Computed values

Compound; Symmetry; System; Theory; Remark; Workfunction [eV]
Hf3WC4; C2/m; (010) surface, 8.0 Å film; r²SCAN+SOC; -; 3.47
(010)-oriented Ir2NiCu2Al5 surface; Amm2; 4.2 Å slab; PBEsol; -; 4.85
(10-10)-oriented BaIrRh2In4 surface; R-3m; 5.2 Å slab; PBEsol; -; 3.64
NbW2Mo2S10; Cm; sheet, 1 layer; HSEsol; -; 6.14
(001)-oriented PtCu4 surface; I4/m; 5.5 Å slab; optB88-vdW; doubtful: the k-mesh, or the interpolation on it, may be too coarse; 5.03
(10-11)-oriented RuCo6 surface; R-3; 8.3 Å slab; PBEsol; -; 4.50
Mg4YPt2; P42/mnm; (001) surface, 11.1 Å film; r²SCAN+D3(BJ)-ATM; -; 3.85
(010)-oriented TiTaAl2C4 surface; C2/m; 7.7 Å slab; LDA; -; 5.03
TaGeTe4; Cmc21; atomically thin sheet, 1 monolayer; HSE06+D3(BJ); -; 4.52
(100)-oriented Nb6NiCu surface; I4/mmm; 4.6 Å slab; HSE06; -; 4.39
RuIr3; R-3m; (11-20) surface, 5.4 Å film; TM; -; 4.92
(001)-oriented SrIrO4 surface; C2/c; 7.6 Å slab; MGGAC; -; 5.54
(10-10)-oriented LaPd2Ga surface; P63/mmc; 11.4 Å slab; r²SCAN+SOC; -; 3.33
BaPdAgZn; R3m; (11-20) surface, 11.2 Å film; r²SCAN+D3(BJ)-ATM; -; 3.03
Sc6S5; C2/m; (110) surface, 15.5 Å film; LDA; -; 3.09
Zr2O; -; film, in (010) orientation,, thickness ~8 Å, Sn replacing the outermost Zr atoms; HISS; doubtful: this k-mesh is coarse for a metal; 4.25
(100)-oriented SrScPt2Zn surface; I-4m2; 8.3 Å slab; r²SCAN+SOC; -; 3.35
(11-20)-oriented IrB3 surface; P-6m2; 8.7 Å slab; r²SCAN+D3(BJ)+SOC; -; 5.53
PdAuBi4; P21/c; (010) surface, 3.4 Å film; PBEsol; -; 4.61
(11-20)-oriented TaMoN2 surface; P-3m1; 7.2 Å slab; PBEsol; -; 3.92
(11-20)-oriented Ba4SiGe surface; R-3m; 11.1 Å slab; PBEsol; -; 2.40
MnNi3Ga; -; film, in (110) orientation,, ~8 Å thick, indexed on the ordered crystal's axes; HISS; doubtful; 4.32
(11-20)-oriented Ba2PdCuP2 surface; P-6m2; 8.3 Å slab; PBEsol; -; 3.14
(111)-oriented TaH2 surface; Fm-3m; 10.4 Å slab; LDA; -; 4.45
CrCo5; -; (100) film, about 7 Å thick ({110} on the underlying cubic axes); PBEsol; doubtful; 4.73
(100)-oriented ScHfTi2Sb2 surface; I4mm; 9.9 Å slab; r²SCAN+SOC; -; 3.79
Au3Cu2; I4/mmm; (110) surface, 4.0 Å film; r2SCAN; -; 5.14
LaIrSbO; P4/nmm; (101) surface, 7.6 Å film; LDA; -; 3.88
Mg2PtAg3O6; -; film, in (010) orientation,, t_film ≈ 14 Å, surface ∥ parent {11-20}_hex; PBEsol; -; 4.81
RuCu2Al3; P4/mmm; (110) surface, 12.8 Å film; HSE06; -; 4.69
(110)-oriented ScHfRhZn surface; P4mm; 9.1 Å slab; PBEsol; -; 3.93
(001)-oriented PtNi2B surface; Cmcm; 10.5 Å slab; LDA; -; 4.27